DFT results

Task: estimate the r2SCAN+rVV10 result for single Hf atom on freestanding graphene with a H-terminated four-atom hole (one C and its three neighbours), one H on each of 6 rim atoms (remark: this method missed its lab check).
Answer: ΔETS for atom permeation, referenced to the gas-phase atom -3.24 eV, energy relative to bulk Hf at the transition state for passing through 3.45 eV and ETS for penetration vs. adatom on the pristine sheet -1.60 eV

Task: estimate the scalar-relativistic r2SCAN result for a free pair of neutral phosphorus and platinum atoms (μ < 0 if Pt is δ−, lowest-energy electronic solution found).
Answer: electric dipole moment at an internuclear distance of 0.6 Å 1.23 D, electric dipole moment at an internuclear distance of 0.7 Å 2.48 D, electric dipole moment at an internuclear distance of 0.8 Å 2.91 D, electric dipole moment at an internuclear distance of 0.9 Å -0.42 D, electric dipole moment at an internuclear distance of 1 Å -0.16 D and electric dipole moment at an internuclear distance of 1.1 Å 0.08 D

Q: What does B3LYP-D4/C-PCM give for the second intermediate in the aqueous cleavage of the Ga-O bond of Ga(OH)2(H2O)-OGa(OH)2(H2O) (a cluster model of Ga2O3) by HF2⁻ with NH4⁺ (3 further explicit waters, etchant at 1 mol/L, its parts already together, a path on which the metal first binds the new group; at this point: with the bond whole and a new group other than water on the metal)?
A: The Ga–O(leaving group) distance is 1.911 Å.

Task: estimate the LAK on r2SCAN geometries result for an O atom (bonded to 2 In and 1 Ga; 3.61 Å from the defect) at an O vacancy holding one H (charge -1; as H on metal; the missing O was bonded to 4 In; nearest metals In at 2.0 Å, In at 2.1 Å, In at 2.2 Å, In at 2.8 Å and Ga at 3.3 Å) in amorphous In-Ga mixed oxide with a molar In-to-Ga ratio of 1:2 (remark: such values missed their lab check; a learned potential made the glass; metals trap two of the electrons, and in HSE06 such forms are almost never as stable as charge +1).
Answer: ¹⁷O C_Q 5.43 MHz

Q: What does r2SCAN meta-GGA give for B at the Rh(111)/TaN(0001) coincidence interface with N-terminated WC-type TaN (substitutional solute on the Rh sublattice at 1.9 Å from the interfacial plane, 1.00 nm² per solute, 16:13 supercell matching, rotation 13.9°, in-plane strain in TaN of 1.5% and 1.5%) (remark: not checked against measurements; an idealized interface, with no sites tried inside the TaN; the solute relaxes over 1 Å off that site)?
A: The solute binding energy relative to an interstitial site in bulk Rh, negative if bound is -0.24 eV.

Q: What does r2SCAN-D4//ωB97X-D3(BJ) give for the reaction TeOF4(g) + e⁻ → TeF4⁺(g) + O(g) + 2e⁻ (remark: not checked against measurements)?
A: The thermochemical threshold Eth(0 K) is 13.85 eV.

Task: estimate the HSE06 hybrid DFT result for polar orthorhombic (Pca21) ZrO2 with In on 6.25% of the cation sites and Ta on 6.25% of the cation sites (stress-free, one quasi-random Zr28In2Ta2O64 cell, single domain, axis 1 the long one and 3 along the polarization as counted from fluorite) (remark: not checked against measurements).
Answer: C11 320 GPa, C22 394 GPa, C33 387 GPa, C23 129 GPa, C13 89 GPa and C12 124 GPa

Q: What does RPBE ΔSCF on r2SCAN+rVV10 geometries give for an O atom (bonded to H and O, and to Ta of the surface) of intact adsorbed H2O2 on clean, distorted cubic TaN(100) surface (adsorbate coverage of 0.65 per nm²) (remark: its lab check passed, but had no case like this; the thin slab distorts; the surface is metastable, as it has a lower form; the slab is probably too thin, so it may be 0.4 eV off; at best metastable, as a reacted form is lower)?
A: The O 1s core-electron binding energy (CEBE) from EF on a scale anchored to one measured line is 533.63 eV.

Q: What does optB88-vdW//rev-vdW-DF2 give for Si2H6* + Cl* → SiH3SiH2* + HCl* on Si-terminated NbSi2(10-12) (remark: not checked against measurements)?
A: The reaction energy relative to isolated adsorbed species, without coadsorbate interactions is 0.85 eV.

Task: estimate the r2SCAN meta-GGA result for one additional H atom incorporated in an amorphous WSi2 matrix (in one cell, at the most stable site, with nearby atoms W 1.78, Si 1.79, Si 2.55 Å away) (remark: a learned potential made the glass).
Answer: lowest of the three H vibrational frequencies with host atoms fixed 682 cm^-1, H vibrational frequency (host atoms fixed, middle of three modes) 840 cm^-1 and H vib. freq. (highest of 3, fixed host) 1616 cm^-1

Task: estimate the LAK ΔSCF on r2SCAN geometries result for a Ga atom (neighbours O at 1.82, 1.84, 1.85 and 1.89 Å; nearest metal Zn at 2.85 Å; 2.38 Å from the defect) at interstitial H (charge +1; as a hydroxyl; nearest metals Ga at 2.4 Å, Zn at 2.4 Å, Ga at 2.6 Å, In at 2.9 Å and Ga at 3.1 Å) in a-InGaZnO (In:Ga:Zn = 1:3:6) (remark: not checked against measurements; a learned potential made the glass; without the cell's charged background, about 0.2 eV higher per unit of positive charge).
Answer: EB(Ga 2p) − ⟨EB(Ga 2p, defect-free film)⟩ 0.08 eV

Task: estimate the vdW-DF2 result for imidazole adsorbed on Mo(110), with half a layer of O in threefold hollows (2×1) (non-dissociative adsorption, θ = 0.89 nm⁻²) (remark: at best metastable, as a reacted form is lower in r2SCAN+rVV10).
Answer: shortest bond length between an N atom of the adsorbate and an Mo atom of the surface 2.43 Å

Q: What does r2SCAN+rVV10 give for butanethiol adsorbed on TiN(111), with a full layer of F in the places of the next N (0.93 nm² cell) (remark: not checked against measurements)?
A: The ΔE_ads for the molecularly adsorbed state (negative = stable) is -0.45 eV.

Q: What does RPBE give for Ni-substituting Cl at the [001] symmetric tilt Σ5 (210) grain boundary in CsCl-type NiAl (0.73 nm² per solute atom) (remark: not checked against measurements; a lower, rearranged form isn't counted)?
A: The effect of solute on work of separation, per solute atom, Rice-Wang (positive = cohesion-enhancing, negative = embrittling), ground-state solute site on either fracture surface is -4.36 eV.

Q: What does HSE06 ΔSCF on r2SCAN geometries give for a Zn atom (neighbours O at 1.90, 1.98, 1.99 and 2.16 Å; nearest metal Ga at 2.83 Å) in low-density a-InGaZnO4 (ρ = 4.75 g/cm³) (defect-free, melt-quenched sample 1) (remark: not checked against measurements; a learned potential made the glass)?
A: The EB(Zn 2p) − ⟨EB(Zn 2p, defect-free film)⟩ is -0.16 eV.

Task: estimate the r2SCAN+rVV10 result for a 5-atom Mo cluster on α-cristobalite SiO2(101) with 4.9 Cl per nm² (lowest form found, unreacted with the surface) (remark: this method missed its lab check; rests on an intact structure that is metastable against reacting with the surface).
Answer: cluster binding energy per atom vs. separated adatoms on the surface (positive = bound) 2.26 eV, energy cost of splitting off one atom as an isolated adatom 2.74 eV, energy per atom above the bulk-metal reference 3.49 eV, cluster binding energy per atom with respect to atoms in vacuum (> 0 if bound) 2.50 eV and fragmentation energy into adsorbed clusters of 3 and 2 atoms 4.53 eV